Computed values

NiAl(110) slab, initially bare, with Cl surface coverage of 17.3 atoms per square nanometre, simulation cell with a 0.92 nm² cross-section parallel to the surface; r2SCAN+rVV10 (remark: a rebuilt layer, which a real surface needn't reach); Q_Bader (mean, before modification) of surface Al that ends up bonded to 1 added Cl: 1.51 e; post-modification mean Bader charge of surface Al bound to 1 added Cl: 1.95 e; starting mean length of the surviving Al–Ni back bonds at surface Al to which 1 added Cl will be bonded: 2.509 Å; average length of the unbroken Al–Ni back bonds after surface modification, for surface Al atoms with 1 added Cl attached: 2.478 Å
clean (110) surface of rutile-phase TiO₂ following HF adsorption to a coverage of 3.5 molecules/nm², simulation cell with a 1.15 nm² cross-section parallel to the surface; r2SCAN+rVV10 (remark: a rebuilt layer, which a real surface needn't reach; sensitive to the slab's thickness); Q_Bader (mean, before modification) of surface Ti that ends up bonded to 1 added F: 2.33 e; post-modification mean Bader charge of surface Ti bound to 1 added F: 2.38 e; starting mean length of the surviving Ti–O back bonds at surface Ti to which 1 added F will be bonded: 1.978 Å; average length of the unbroken Ti–O back bonds after surface modification, for surface Ti atoms with 1 added F attached: 1.964 Å
surface-hydroxylated bixbyite Y₂O₃(111) (3.1 × 10¹⁴ bridging OH/cm²) after HF uptake of 3.1 × 10¹⁴ cm⁻², simulation cell with a 1.94 nm² cross-section parallel to the surface; r2SCAN+rVV10 (remark: a rebuilt layer, which a real surface needn't reach); Q_Bader (mean, before modification) of surface O that ends up bonded to 1 added H: -1.46 e; post-modification mean Bader charge of surface O bound to 1 added H: -1.36 e; starting mean length of the surviving O–Y back bonds at surface O to which 1 added H will be bonded: 2.221 Å; average length of the unbroken O–Y back bonds after surface modification, for surface O atoms with 1 added H attached: 2.462 Å
fluorinated α-Al2O3(0001), with 15.3 bridging F per nm², after adsorbing 1.5 HF per nm², 1.37 nm² cell; r2SCAN+rVV10 (remark: a rebuilt layer, which a real surface needn't reach); Q_Bader (mean, before modification) of surface Al that ends up bonded to 1 added F: 2.60 e; post-modification mean Bader charge of surface Al bound to 1 added F: 2.61 e; mean interatomic distance prior to modification along the retained back-bonds to F and O neighbours, for surface Al later bound to 1 newly introduced F: 1.900 Å; avg. length of intact Al–F/Al–O back bonds, after modification, surface Al with 1 added F: 1.873 Å
a rearranged form of fluorinated monoclinic ZrO2(-111), with F, after replacing 3.0 O per nm² by 2 F each, 1.33 nm² cell; r2SCAN+rVV10 (remark: a rebuilt layer, which a real surface needn't reach); mean Bader charge on the unmodified surface, lifted Zr bonded to 3 added F: 2.78 e; mean q_Bader(Zr) after modification, lifted surface Zr bonded to 3 added F atoms: 2.88 e; mean length of the intact back bonds to F before the modification (lifted surface Zr bonded to 3 F of the added atoms): 2.151 Å; mean length of the intact back bonds to F after the modification (lifted surface Zr bonded to 3 F of the added atoms): 2.118 Å
aminated monoclinic HfO2(001), with 3.8 bridging NH2 and 3.8 bridging OH per nm², after adsorbing 5.7 HCl per nm², 1.05 nm² cell; r2SCAN+rVV10 (remark: a rebuilt layer, which a real surface needn't reach; the starting surface has a lower form); mean Bader charge on the unmodified surface, lifted N bonded to 2 added H: -1.33 e; mean q_Bader(N) after modification, lifted surface N bonded to 2 added H atoms: -1.12 e
clean Ni(110) surface after uptake of 5.9 H atoms/nm², simulation cell with a 0.68 nm² cross-section parallel to the surface; r2SCAN+rVV10 (remark: its electronic state is in doubt); Q_Bader (mean, before modification) of surface Ni that ends up bonded to 1 added H: -0.03 e; post-modification mean Bader charge of surface Ni bound to 1 added H: 0.05 e; dbb(Ni–Ni), mean over intact back bonds, before modification, surface Ni bonded to 1 added H: 2.443 Å; final mean length of surviving Ni–Ni back bonds at surface Ni coordinated by 1 added H: 2.444 Å
α-cristobalite SiO2(101) with 4.9 F per nm², after adsorbing 2.5 HF per nm², 1.63 nm² cell; r2SCAN+rVV10 (remark: a rebuilt layer, which a real surface needn't reach); Q_Bader (mean, before modification) of surface O that ends up bonded to 1 added H: -1.68 e; post-modification mean Bader charge of surface O bound to 1 added H: -1.47 e; starting mean length of the surviving O–Si back bonds at surface O to which 1 added H will be bonded: 1.607 Å; average length of the unbroken O–Si back bonds after surface modification, for surface O atoms with 1 added H attached: 1.609 Å
Si₀.₅Ge₀.₅(100)-(2×1) with one H per dimer atom, after taking up 3.3 HCl per nm², simulation cell with a 1.23 nm² cross-section parallel to the surface; r2SCAN+rVV10 (remark: a rebuilt layer, which a real surface needn't reach; one random arrangement of the alloy); mean Bader charge on the unmodified surface, lifted Si bonded to 3 added Cl: 0.86 e; mean q_Bader(Si) after modification, lifted surface Si bonded to 3 added Cl atoms: 2.24 e; Si–Ge bond length before modification, averaged over the intact back bonds of raised surface Si bonded to 3 added Cl: 2.444 Å; mean d(Si–Ge) of intact back bonds after modification (lifted surface Si bearing 3 added Cl): 2.378 Å
initially bare surface of amorphous InGaZnO₄ with sulfur replacing 6.0 oxygen atoms per square nanometer, simulation cell with a 1.16 nm² cross-section parallel to the surface; r2SCAN+rVV10 (remark: a rebuilt layer, which a real surface needn't reach; one patch of a glass that a learned potential made); Q_Bader (mean, before modification) of surface Zn that ends up bonded to 1 added S: 1.30 e; post-modification mean Bader charge of surface Zn bound to 1 added S: 1.18 e; starting mean length of the surviving Zn–O back bonds at surface Zn to which 1 added S will be bonded: 1.995 Å; average length of the unbroken Zn–O back bonds after surface modification, for surface Zn atoms with 1 added S attached: 1.935 Å
initially pristine wurtzite ZnO(101̄0) with HCl adsorbed at 3.0 nm⁻², simulation cell with a 1.34 nm² cross-section parallel to the surface; r2SCAN+rVV10; Q_Bader (mean, before modification) of surface O that ends up bonded to 1 added H: -1.24 e; post-modification mean Bader charge of surface O bound to 1 added H: -1.26 e; starting mean length of the surviving O–Zn back bonds at surface O to which 1 added H will be bonded: 1.885 Å; average length of the unbroken O–Zn back bonds after surface modification, for surface O atoms with 1 added H attached: 2.033 Å
clean Al(111) surface after uptake of 7.3 S atoms/nm², simulation cell with a 0.83 nm² cross-section parallel to the surface; r2SCAN+rVV10 (remark: a rebuilt layer, which a real surface needn't reach); mean Bader charge on the unmodified surface, lifted Al bonded to 4 added S: 0.01 e; mean q_Bader(Al) after modification, lifted surface Al bonded to 4 added S atoms: 2.35 e; initial (pre-modification) average length of the surviving Al–Al back bonds of a lifted surface Al that gains 4 S from the added atoms: 2.820 Å; post-modification mean bond distance of intact back bonds to Al for lifted surface Al coordinated by 4 added S: 3.218 Å
clean Pd(111) surface after uptake of 3.8 H atoms/nm², simulation cell with a 0.79 nm² cross-section parallel to the surface; r2SCAN+rVV10 (remark: its electronic state is in doubt; r2SCAN+rVV10's magnetism here may be an artefact); Q_Bader (mean, before modification) of surface Pd that ends up bonded to 1 added H: -0.04 e; post-modification mean Bader charge of surface Pd bound to 1 added H: 0.01 e; dbb(Pd–Pd), mean over intact back bonds, before modification, surface Pd bonded to 1 added H: 2.754 Å; final mean length of surviving Pd–Pd back bonds at surface Pd coordinated by 1 added H: 2.762 Å
AlN(10-10), with one F on each top Al and one H on each top N, after adsorbing 8.6 HF per nm², simulation cell with a 0.93 nm² cross-section parallel to the surface; r2SCAN+rVV10 (remark: a rebuilt layer, which a real surface needn't reach); mean Bader charge on the unmodified surface, lifted N bonded to 2 added H: -2.09 e; mean q_Bader(N) after modification, lifted surface N bonded to 2 added H atoms: -1.27 e; N–Al bond length before modification, averaged over the intact back bonds of raised surface N bonded to 2 added H: 1.893 Å; mean d(N–Al) of intact back bonds after modification (lifted surface N bearing 2 added H): 1.987 Å
GaN(0001), with OH on three in four of the top Ga atoms and H2O on the rest, after adsorbing 7.6 HF per nm², 1.05 nm² cell; r2SCAN+rVV10 (remark: a rebuilt layer, which a real surface needn't reach; the polar slab has an unscreened field; the starting surface has a lower form); mean Bader charge on the unmodified surface, lifted O bonded to 1 added H: -1.26 e; mean q_Bader(O) after modification, lifted surface O bonded to 1 added H atoms: -1.22 e
initially clean (010) facet of α-phase MoO₃ with HF adsorbed to a surface density of 5.4 × 10¹⁴ molecules/cm², simulation cell with a 1.29 nm² cross-section parallel to the surface; r2SCAN+rVV10 (remark: a rebuilt layer, which a real surface needn't reach; the slab may be too thin); mean Bader charge on the unmodified surface, lifted Mo bonded to 5 added F: 2.80 e; mean q_Bader(Mo) after modification, lifted surface Mo bonded to 5 added F atoms: 3.04 e
clean Pt(111) surface after uptake of 7.5 I atoms/nm², simulation cell with a 0.80 nm² cross-section parallel to the surface; r2SCAN+rVV10 (remark: a rebuilt layer, which a real surface needn't reach; r2SCAN+rVV10's magnetism here may be an artefact); Q_Bader (mean, before modification) of surface Pt that ends up bonded to 1 added I: -0.05 e; post-modification mean Bader charge of surface Pt bound to 1 added I: -0.04 e; dbb(Pt–Pt), mean over intact back bonds, before modification, surface Pt bonded to 1 added I: 2.783 Å; final mean length of surviving Pt–Pt back bonds at surface Pt coordinated by 1 added I: 2.777 Å
monolayer MoS2, after replacing 5.7 S per nm² by 2 O each, 1.40 nm² cell; r2SCAN+rVV10 (remark: a rebuilt layer, which a real surface needn't reach); Q_Bader (mean, before modification) of surface S that ends up bonded to 4 added O: -0.66 e; post-modification mean Bader charge of surface S bound to 4 added O: 3.98 e
RuAl(110) slab, initially bare, with H surface coverage of 23.9 atoms per square nanometre, simulation cell with a 1.00 nm² cross-section parallel to the surface; r2SCAN+rVV10 (remark: r2SCAN+rVV10's magnetism here may be an artefact); Q_Bader (mean, before modification) of surface Ru that ends up bonded to 4 added H: -1.83 e; post-modification mean Bader charge of surface Ru bound to 4 added H: -1.14 e; starting mean length of the surviving Ru–Al back bonds at surface Ru to which 4 added H will be bonded: 2.577 Å; average length of the unbroken Ru–Al back bonds after surface modification, for surface Ru atoms with 4 added H attached: 2.636 Å
hydroxylated MgO(111) with 13.1 bridging OH/nm², plus 6.6 adsorbed HF/nm², simulation cell with a 0.92 nm² cross-section parallel to the surface; r2SCAN+rVV10 (remark: a rebuilt layer, which a real surface needn't reach); mean Bader charge on the unmodified surface, lifted O bonded to 1 added H: -1.43 e; mean q_Bader(O) after modification, lifted surface O bonded to 1 added H atoms: -1.24 e
O/Ge(100), coverage 6.3 O nm⁻², adsorbed on the clean p(2×2) buckled-dimer reconstruction, simulation cell with a 1.28 nm² cross-section parallel to the surface; r2SCAN+rVV10 (remark: a rebuilt layer, which a real surface needn't reach); Q_Bader (mean, before modification) of surface Ge that ends up bonded to 1 added O: 0.05 e; post-modification mean Bader charge of surface Ge bound to 1 added O: 0.69 e; dbb(Ge–Ge), mean over intact back bonds, before modification, surface Ge bonded to 1 added O: 2.508 Å; final mean length of surviving Ge–Ge back bonds at surface Ge coordinated by 1 added O: 2.524 Å
HCl-exposed β-Si₃N₄(0001) with 6.0 NH₂/nm² and 6.0 NH/nm², after 2.7 HCl/nm² had adsorbed, simulation cell with a 1.50 nm² cross-section parallel to the surface; r2SCAN+rVV10; Q_Bader (mean, before modification) of surface N that ends up bonded to 1 added H: -1.57 e; post-modification mean Bader charge of surface N bound to 1 added H: -1.49 e
clean Rh(100) surface after uptake of 10.5 O atoms/nm², simulation cell with a 1.15 nm² cross-section parallel to the surface; r2SCAN+rVV10 (remark: a rebuilt layer, which a real surface needn't reach; its electronic state is in doubt); Q_Bader (mean, before modification) of surface Rh that ends up bonded to 2 added O: -0.04 e; post-modification mean Bader charge of surface Rh bound to 2 added O: 0.49 e; dbb(Rh–Rh), mean over intact back bonds, before modification, surface Rh bonded to 2 added O: 2.653 Å; final mean length of surviving Rh–Rh back bonds at surface Rh coordinated by 2 added O: 2.772 Å
initially bare CoSi2(111), ending in a Si-Co-Si trilayer, after adsorbing 24.6 F per nm², 1.10 nm² cell; r2SCAN+rVV10 (remark: a rebuilt layer, which a real surface needn't reach); Q_Bader (mean, before modification) of surface Si that ends up bonded to 1 added F: 0.57 e; post-modification mean Bader charge of surface Si bound to 1 added F: 1.23 e; starting mean length of the surviving Si–Co back bonds at surface Si to which 1 added F will be bonded: 2.302 Å; average length of the unbroken Si–Co back bonds after surface modification, for surface Si atoms with 1 added F attached: 2.449 Å
TiN(100) slab, initially bare, with Cl surface coverage of 11.2 atoms per square nanometre, simulation cell with a 0.71 nm² cross-section parallel to the surface; r2SCAN+rVV10 (remark: a rebuilt layer, which a real surface needn't reach); mean Bader charge on the unmodified surface, lifted Ti bonded to 5 added Cl: 1.84 e; mean q_Bader(Ti) after modification, lifted surface Ti bonded to 5 added Cl atoms: 2.00 e
InP(110) slab, initially bare, with H surface coverage of 16.3 atoms per square nanometre, simulation cell with a 1.47 nm² cross-section parallel to the surface; r2SCAN+rVV10 (remark: a rebuilt layer, which a real surface needn't reach); Q_Bader (mean, before modification) of surface P that ends up bonded to 1 added H: -0.96 e; post-modification mean Bader charge of surface P bound to 1 added H: -0.16 e; starting mean length of the surviving P–In back bonds at surface P to which 1 added H will be bonded: 2.555 Å; average length of the unbroken P–In back bonds after surface modification, for surface P atoms with 1 added H attached: 2.568 Å
clean W(110) surface after uptake of 14.2 H atoms/nm², simulation cell with a 0.85 nm² cross-section parallel to the surface; r2SCAN+rVV10; Q_Bader (mean, before modification) of surface W that ends up bonded to 3 added H: -0.07 e; post-modification mean Bader charge of surface W bound to 3 added H: 0.40 e; dbb(W–W), mean over intact back bonds, before modification, surface W bonded to 3 added H: 2.717 Å; final mean length of surviving W–W back bonds at surface W coordinated by 3 added H: 2.728 Å
(0001)-oriented 4H-SiC bearing a single OH on every first-layer Si, following ligand exchange of OH for F at an areal density of 1.0 × 10¹⁴ cm⁻², simulation cell with a 0.98 nm² cross-section parallel to the surface; r2SCAN+rVV10 (remark: on the hexagonally stacked one of this polytype's two terraces; the starting surface has a lower form); Q_Bader (mean, before modification) of surface Si that ends up bonded to 1 added F: 3.02 e; post-modification mean Bader charge of surface Si bound to 1 added F: 3.04 e; starting mean length of the surviving Si–C back bonds at surface Si to which 1 added F will be bonded: 1.877 Å; average length of the unbroken Si–C back bonds after surface modification, for surface Si atoms with 1 added F attached: 1.866 Å
Ir(111), with a quarter layer of O in fcc hollows (2×2), after adsorbing 3.9 Cl per nm², simulation cell with a 1.02 nm² cross-section parallel to the surface; r2SCAN+rVV10; Q_Bader (mean, before modification) of surface Ir that ends up bonded to 1 added Cl: -0.06 e; post-modification mean Bader charge of surface Ir bound to 1 added Cl: 0.16 e; dbb(Ir–Ir), mean over intact back bonds, before modification, surface Ir bonded to 1 added Cl: 2.702 Å; final mean length of surviving Ir–Ir back bonds at surface Ir coordinated by 1 added Cl: 2.717 Å